Simulation summary

[r2SCAN] orthorhombic GaAl2N3 (Cmc21): theoretical density = 4.28 g/cm3, formation energy with respect to competing phases = 2 meV per atom, cohesive energy = 5.37 eV per atom
[r2SCAN] Ba4YAu7F32 (P1), no spin: theoretical density = 5.95 g/cm3, cohesive energy = 3.82 eV per atom
[PBEsol] cubic Ba2ZnTeO6 (Fm-3m): theoretical density = 7.02 g/cm3, formation energy with respect to competing phases = -37 meV per atom
[r2SCAN+rVV10] tetragonal Ca3Hg2Se5 (I-4m2): theoretical density = 4.70 g/cm3, formation energy with respect to competing phases = 237 meV per atom, cohesive energy = 3.42 eV per atom